Calculated properties

| crystal | symmetry | system | lab value | method | remark | result |
|---|---|---|---|---|---|---|
| Hf3S3Se2Te | #156 | biaxially strained by +2.25% in the (0001) plane | - | rev-vdW-DF2 | - | density of states within about 0.2 eV of the Fermi level 0.180 states/eV per atom; energy relative to the unstrained cell 10.07 meV/atom; mean in-plane stress, positive in tension 2.951 GPa |
| Al2CuPt | #119 | - | - | GGA-PBEsol | - | density of states within about 0.2 eV of the Fermi level 0.223 states/eV per atom; mean Fermi velocity 8.232 10⁵ m/s; shear modulus (Hill average) 64.58 GPa; Young's modulus (Hill average) 171.9 GPa; elastic constant C11 242.5 GPa; elastic constant C12 158.9 GPa |
| TaCu2Al | P4/mmm | - | - | DFT-LDA | - | density of states within about 0.2 eV of the Fermi level 0.486 states/eV per atom; mean Fermi velocity 5.896 10⁵ m/s; shear modulus (Hill average) 72.59 GPa; Young's modulus (Hill average) 192.1 GPa; elastic constant C11 235.5 GPa; elastic constant C12 160.9 GPa |
| Co5Pd | P-3m1 | at 10 GPa | - | MVS | - | density of states within about 0.2 eV of the Fermi level 0.959 states/eV per atom; spin polarisation near the Fermi level -73.14 %; largest spin moment on one atom 1.935 μB |
| Ge6SiC | #156 | biaxially strained by +0.75% in the (0001) plane | - | HISS | - | density of states within about 0.2 eV of the Fermi level 0.045 states/eV per atom; energy relative to the unstrained cell 1.510 meV/atom; mean in-plane stress, positive in tension 1.633 GPa |
| NiSrSi | #129 | - | - | GGA-PBEsol | - | density of states within about 0.2 eV of the Fermi level 0.603 states/eV per atom; shear modulus (Hill average) 22.20 GPa; Young's modulus (Hill average) 53.37 GPa; elastic constant C11 101.4 GPa; elastic constant C12 1.87 GPa; elastic constant C13 19.45 GPa |
| YNi2Si2 | I4/mmm | +1% biaxial strain in the (110) plane | - | GGA-PBEsol | - | density of states within about 0.2 eV of the Fermi level 0.642 states/eV per atom; energy relative to the unstrained cell 2.330 meV/atom; mean in-plane stress, positive in tension 2.396 GPa |
| GaMnGe | #129 | [110], [001] shear strain component = +1.5% | unstrained GaMnGe (Cu2Sb type, P4/nmm): ordered moment 1.66 μB (for Mn, M(I) site) | GGA-PBEsol | - | density of states within about 0.2 eV of the Fermi level 0.645 states/eV per atom; spin polarisation near the Fermi level -54.73 %; largest spin moment on one atom 1.771 μB; energy relative to the unstrained cell 0.831 meV/atom; shear stress 1.228 GPa |
| W3Mo2C5 | P-6m2 | - | - | optB86b-vdW | - | density of states within about 0.2 eV of the Fermi level 0.178 states/eV per atom |
| ZrWN | P31m | on the lattice of TiWN | - | MN15-L | - | density of states within about 0.2 eV of the Fermi level 0.272 states/eV per atom |
| GaRuSr2 | #160 | - | - | OFR2 | - | density of states within about 0.2 eV of the Fermi level 0.831 states/eV per atom; mean Fermi velocity 3.582 10⁵ m/s |
| YPdAg4 | F-43m | - | - | BLYP | - | density of states within about 0.2 eV of the Fermi level 0.678 states/eV per atom |
| Cu2AgSbTe4 | #121 | - | - | DFT-LDA | - | density of states within about 0.2 eV of the Fermi level 0.246 states/eV per atom |
| Ni2Sn | P4/nmm | - | - | DFT-LDA | - | density of states within about 0.2 eV of the Fermi level 0.517 states/eV per atom |
| beta1-AlCu3 | - | - | - | MVS | - | density of states within about 0.2 eV of the Fermi level 0.253 states/eV per atom; mean Fermi velocity 12.36 10⁵ m/s |
| OsTlOCl4 | C2/m | +2% biaxial strain in the (100) plane | - | SCAN+rVV10 | - | density of states within about 0.2 eV of the Fermi level 0.481 states/eV per atom |
| RhAl2 | #47 | constrained to the Al2Cu lattice | - | BEEF-vdW | doubtful: it relaxed to a cell whose proportions differ from the given one's by over 8% | density of states within about 0.2 eV of the Fermi level 0.348 states/eV per atom |
| Bi2SnZn | #122 | +1.5% [001] uniaxial strain | - | r2SCAN+SOC | - | density of states within about 0.2 eV of the Fermi level 0.116 states/eV per atom; energy relative to the unstrained cell 0.814 meV/atom; uniaxial stress, positive in tension 0.495 GPa |
| AuCu2Zn | I4/mmm | - | - | r²SCAN | - | density of states within about 0.2 eV of the Fermi level 0.272 states/eV per atom; mean Fermi velocity 12.19 10⁵ m/s; Drude plasma energy (mean over directions) 8.851 eV; Drude plasma energy (in the basal plane) 8.735 eV; Drude plasma energy (along c) 9.080 eV; resistivity times mean free path, ρλ (mean over directions) 7.769 10⁻¹⁶ Ω m² |
| Al2GaN2Sb | #119 | constrained to the GaAl2N2As lattice | - | r²SCAN | - | density of states within about 0.2 eV of the Fermi level 0.226 states/eV per atom; Drude plasma energy (mean over directions) 4.144 eV; Drude plasma energy (in the basal plane) 4.969 eV; Drude plasma energy (along c) 1.454 eV; resistivity times mean free path, ρλ (mean over directions) 21.40 10⁻¹⁶ Ω m²; resistivity times mean free path, ρλ (in the basal plane) 15.53 10⁻¹⁶ Ω m² |
| L12-ordered Cu3Ag | - | - | - | HSE | doubtful | density of states within about 0.2 eV of the Fermi level 0.292 states/eV per atom; mean Fermi velocity 10.77 10⁵ m/s |
| Pd3In | Pm-3m | +1% uniaxial strain along [001] | - | TPSS | - | density of states within about 0.2 eV of the Fermi level 0.816 states/eV per atom; mean Fermi velocity 3.518 10⁵ m/s; energy relative to the unstrained cell 0.222 meV/atom; uniaxial stress, positive in tension 0.606 GPa |
| Pb2ZnBeAs4 | #121 | - | - | GGA-PBEsol | - | density of states within about 0.2 eV of the Fermi level 0.083 states/eV per atom; shear modulus (Hill average) 29.24 GPa; Young's modulus (Hill average) 75.04 GPa; elastic constant C11 85.25 GPa; elastic constant C12 44.97 GPa; elastic constant C13 44.60 GPa |
| Sn2AgNi2Pd | #65 | under biaxial strain of +2.4% in the (100) plane, other dimensions fixed | - | HSE12s | - | density of states within about 0.2 eV of the Fermi level 0.371 states/eV per atom; energy relative to the unstrained cell 14.99 meV/atom; mean in-plane stress, positive in tension 5.121 GPa |